DFT results

Cl-covered Si(111), reaction H(g) + Cl* → HCl(g) (abstraction by a radical) at a surface Si atom, 1.15 nm² cell / transition-state theory on r²SCAN+rVV10 (remark: this method missed its lab check on barriers) / log10 of the number of barrier crossings per second per free site from the gas at 1 Torr, 400 °C: 4.7 / log10 of the number of barrier crossings per second per free site from the gas at 1 Torr, 600 °C: 5.1 / log10 of the number of barrier crossings per second per free site from the gas at 1 Torr, 800 °C: 5.3 / log10 of the number of barrier crossings per second per free site from the gas at 1 Torr, 1000 °C: 5.5